Simulation summary

| Crystal | Symmetry | Method | Remark | Result |
|---|---|---|---|---|
| potassium hydrosulfide (KSH) | R3m | hybrid DFT (HSE06) | - | calculated E_g^dir 4.50 eV |
| Ga1 In1 Mg5 | P4/mmm | DFT (PBEsol) | - | shear modulus G 24 GPa; elastic modulus 60 GPa |
| B4 Ga1 Nb3 | Pmmm | DFT (r2SCAN) | - | E_form -0.64 eV per atom |
| Ba3 O1 Si1 | Pm-3m | DFT (r2SCAN) | - | net magnetization 0.00 Bohr magnetons per atom |
| Bi2 Li1 Na2 Nd1 | P3m1 | r2SCAN+rVV10 | - | mass per unit volume 6.33 g/cm^3; energy relative to the most stable decomposition products 38 meV/atom |
| tetragonal CsAuCl₃ perovskite | - | an independent-particle absorption spectrum (r2SCAN+rVV10, shifted to HSE06's gap) | on HSE06's gap | optical anisotropy Δn (589 nm) 0.301; refractive index at 589 nm 1.56 |
| Lu1 Ni4 P2 | P4₂/mnm | DFT (r2SCAN) | - | E_form -0.86 eV per atom |
| GeF2 | P212121 | DFT (r2SCAN) | - | maximum eigenvalue of the hole effective-mass tensor 2.64 m_0; VB1–VB2 splitting at the VBM 0.84 eV; closest approach in energy of the next band to the lowest conduction band in the vicinity of the CBM 0.00 eV; smallest energy separation to the next band among states near the valence band maximum 0.46 eV; average effective mass of the heavier carrier (r2SCAN) 2.16 m_0; max(m_e*, m_h*)/min(m_e*, m_h*) from r2SCAN mean effective masses 1.73 |
| Al2 Ca1 P2 | R-3m | r2SCAN+rVV10 | - | E_form -0.88 eV per atom |
| Nb1 O3 Ra1 | Pm-3m | anisotropic Eliashberg theory in r2SCAN | - | anisotropic Eliashberg T_c (r2SCAN) 0.0 K |
| As1 O8 P1 Sb2 | P2₁/m | DFT (r2SCAN) | - | average effective mass of the heavier carrier 1.22 m_0; heavier-to-lighter carrier mean effective mass ratio 1.03 |
| Cu2 Hf1 Si2 | I4/mmm | DFT (r2SCAN) | - | E_form -0.40 eV per atom |
| cristobalite-like boron phosphate | - | DFT (r2SCAN) | - | average electron effective mass 0.57 m_0 |
| bismuth selenochloride (BiSeCl) | Pnma | r2SCAN+rVV10 | without LO-TO splitting | top zone-centre optical mode 216 1/cm |
| B1 H6 I1 Sr2 | R3m | DFT (r2SCAN) | - | atomic volume 17.8 Å^3/atom |
| thallium hafnium chloride (Tl₂HfCl₆) | Fm-3m | hybrid DFT (HSE06) | - | calculated E_g 5.01 eV |